Simulation summary

- Cu₃O₄ (100) (C2/c): r²SCAN+U+rVV10 IP 8.50 eV